compound	case	functional	remark	⁶⁷Zn quadrupolar coupling constant C_Q [MHz]
low-density amorphous InGaZnO4 (5.24 g/cm³)	Zn atom (bonded to 4 O; to 3 O without the defect; 2.74 Å from the defect) at interstitial H (charge +1; as a hydroxyl; nearest metals In at 2.6 Å, In at 2.7 Å, In at 2.7 Å, Zn at 2.7 Å and Zn at 3.6 Å)	LAK on r2SCAN geometries	such values missed their lab check; a learned potential made the glass	42.5